Computed values

1. calcium platinum gallium nitride Ca2PtGaN [P4/mmm]: HSE12+SOC density of states within about 0.2 eV of the Fermi level 0.308 states/eV per atom
2. GaAl3PSb3 [Cm]: PET-OMat-S (machine-learned potential) formation energy -0.21 eV/atom
3. intermetallic CaAg5 [F-43m]: HISS+SOC density of states within about 0.4 eV of the Fermi level 0.332 states/eV per atom
4. EuMnSbF [Pmmn], at 3 GPa: HSE net magnetic moment 0.00 μB/atom